DFT results

crystal; space group; system; functional; remark; result
gallium monoarsenide; F4̄3m; nickel interstitial at the As-core 90-degree Shockley partial, Burgers vector 1/6⟨112⟩, line along ⟨110⟩, glide plane (111), core structure: glide set, with the double-period reconstruction, one defect per 16.0 Å of line; HSE06 on r2SCAN geometries; "not checked against measurements; includes the potential of a charged line, which depends on the cell"; "transition level above the bulk valence band (0/-1, at the core) 0.36 eV; transition level above the bulk valence band (-1/-3, at the core) 0.90 eV"
elemental silicon; Fd3̄m; Rh substituting for Si at the Lomer dislocation, Burgers vector 1/2⟨110⟩, line along ⟨110⟩, glide plane (001), core structure: 5/7 ring, one defect per 15.4 Å of line; r2SCAN; "not checked against measurements; the crystal between the cell's cores is strongly sheared"; "transition level above the bulk valence band (+1/0, in the bulk) 0.43 eV; transition level above the bulk valence band (0/-1, in the bulk) 0.72 eV"